Calculated properties

baddeleyite-type hafnia, point defect Cu_Hf, net spin 1 μB at charge 0 and 2 μB at charge -1, in a metastable form at charge -1; HSE06 (remark: the same atoms are lower as another defect; such energies were too low in their lab check); Eem^vert (e⁻ capture, initial q = 0): 3.32 eV; vertical defect-to-conduction-band transition energy, initial charge -1: 5.56 eV